First-principles data

compound	theory	remark	standard deviation over sites of the filled Kohn-Sham defect level (charge -1) [eV]
single H atom trapped in an O vacancy in low-density amorphous InGaZnO4 (5.24 g cm⁻³)	HSE06 (relaxed in HSE06)	a learned potential made the glass; not checked against measurements; leaves out levels buried in the valence band; some of its traps are shallow in r2SCAN, and may ionise in a larger cell	0.33